Compound & Space group & System & Method & Result \\
\hline
stannite Cu2CdGeSe4 & I-42m & - & r2SCAN & mean atomic volume 23.1 Å^3/atom \\
monoclinic BiAs$_{3}$S$_{6}$ & P2$_{1}$/m, No. 11 & tellurium replacing sulfur (TeS) (site 1 of 6), sublattice concentration 1/24 & r2SCAN+D3(BJ) & substitution energy 0.21 eV \\
Li6LaCeBi4 & C2/m & - & MACE-MPA-0 (machine-learned potential) & shear sound speed (polycrystalline) 2.037 km s⁻¹; Debye temperature (elastic) 231.9 K \\
monoclinic Cu$_{2}$In$_{2}$Sb & C2/m, No. 12 & nickel replacing copper (NiCu), sublattice concentration 1/12 & PET-OMat-S (machine-learned potential) & substitution energy -0.27 eV \\